We ran PBEsol on HSE06 geometries on Li replacing Ga in wurtzite GaN (charge 0, spin 1, about Cs symmetry, nucleus: Ga with 4 N at 1.94 to 1.95 Å, 3.54 Å from the atom with the most spin) and found that its ⁶⁹Ga nuclear quadrupole coupling eQV_zz/h is -0.87 MHz and its net spin within the atom's Voronoi cell is -0.001 electrons.